Formula; System; Theory; Remark; Potential energy with respect to the substrate at rest and the projectile at infinite separation [eV]
Si(100)-2×1 fully covered by H-Si-Si-H dimers; one impact of a neutral 50 eV Ar atom, incident at 55° from the normal, on a line that passes 1.74 Å from H 1.4 Å above the top and 0.54 Å from H 1.4 Å above the top, slab at 0 K, at the moment of the greatest force on the projectile; r2SCAN+rVV10 on r2SCAN geometries; "not checked against measurements; one trajectory, not a mean"; 11.20
Si0.5Ge0.5(100)-(2×1), with one Cl on each dimer atom; one impact of a neutral 50 eV Ar atom, incident along the normal, aimed at a point 0.1 Å from the highest Si atom, on a line that passes 0.64 Å from Cl 1.9 Å above the top and 0.10 Å from Si at the top, slab at 0 K, at the moment of the greatest force on the projectile; r2SCAN+rVV10 on r2SCAN geometries; "not checked against measurements; one trajectory, not a mean"; 20.50
monoclinic-phase HfO2(-111) without adsorbates; one impact of a neutral 25 eV Br atom, at normal incidence, lateral offsets 0.80 Å from O (1.2 Å down from the top) and 1.59 Å from Hf (1.2 Å down from the top), surface at 0 K, at F_max on the projectile; r2SCAN+rVV10 on r2SCAN geometries; "not checked against measurements; one trajectory, not a mean"; 10.62
unpassivated a-Al2O3; one impact of a neutral 35 eV Ar atom, normal incidence, aimed 0.1 Å from the highest atom (O), path passing 0.10 Å from O at the top and 1.49 Å from Al 0.5 Å below the top, slab at 0 K, at peak force on the projectile; PBEsol on r2SCAN geometries; "not checked against measurements; one trajectory, not a mean; a learned potential made the glass"; 11.72
amorphous SiO2 with 4.1 Si-CH3 per nm²; one impact of a neutral 25 eV Ar atom, incident along the normal, on a line that passes 0.98 Å from H 1.2 Å above the top and 1.54 Å from H 1.4 Å above the top, slab at 0 K, at the moment of the greatest force on the projectile; r2SCAN; "not checked against measurements; one trajectory, not a mean; a learned potential made the glass"; 10.72
bare W(110); one impact of a neutral 5 eV F atom, incident along the normal, on a line that passes 0.87 Å from W at the top and 0.84 Å from W 2.1 Å below the top, slab at 0 K, at the moment of the greatest force on the projectile; RPBE on r2SCAN geometries; "not checked against measurements; one trajectory, not a mean"; 3.12
clean Mo(110); one impact of a neutral 25 eV Ne atom, normal impact on a slab at 0 K, aimed 0.1 Å away from the topmost Mo, with a top Mo atom 0.10 Å off the incident axis and another Mo, 2.1 Å deep, 1.47 Å off it, taken when the force acting on the projectile is strongest; RPBE on r2SCAN geometries; "not checked against measurements; one trajectory, not a mean"; 21.46